DFT results

Crystal; Symmetry; Case; Method; Remark; Smallest-magnitude principal value of the ¹⁴N hyperfine tensor [MHz]; Principal component of A(¹⁴N) with the second-largest magnitude [MHz]; Largest-magnitude principal component of the nitrogen-14 hyperfine interaction [MHz]; Core-polarization correction to the ¹⁴N Fermi-contact hyperfine coupling [MHz]
wurtzite aluminium nitride; -; magnesium–boron defect pair (Mg_Al–B_Al), charge 0, spin 1/2, about Cs symmetry, nucleus: N with 3 Al at 1.89 to 1.90 Å, with the most spin; HSE; -; -12.2; -12.3; 99.4; -36.8
boron nitride; F4̄3m, #216; vacancy–sulfur defect pair (Va_B–S_N), charge +1, spin 1/2, about Cs symmetry, nucleus: N with 3 B at 1.53 to 1.56 Å, 2.86 Å from the atom with the most spin; HSE; may be spin-contaminated; -22.4; -23.0; -111; 28.8